Calculated properties

compound	space group	functional	formation energy [eV/atom]
Hf2TiS2Se4	P-3m1	optPBE-vdW	-1.4